Ru(0001) surface with a 1/4 ML p(2×2) oxygen adlayer in hcp hollow sites, surface Ru atom (bonded to H, O and 9 Ru; 1.1 Å below the adsorbate-free surface's top heavy atom; one of 2 alike) beside reacted B2H6 (split into B2H5 (on Ru) and H (on Ru)), adsorbate coverage of 0.99 per nm²; r2SCAN on r2SCAN+rVV10 geometries (remark: other products may be lower); Bader charge of Ru (ground state) 0.28 e; Bader charge of Ru (with the core hole, counting its charge) -0.04 e